First-principles data

Compound, Symmetry, System, Theory, Result
BaPd5Si12, "C2/m, #12", -, r2SCAN, E_f -0.27 eV/atom
γ-CuI, F-43m, -, r2SCAN, shear elastic modulus 16 GPa; Young modulus 42 GPa
Bi3InO6, R-3, (11-20) surface, r2SCAN, surface energy 0.28 J m-2
Zn16SnSi7O32, "I-4, #82", -, r²SCANh, theoretical E_gap 3.99 eV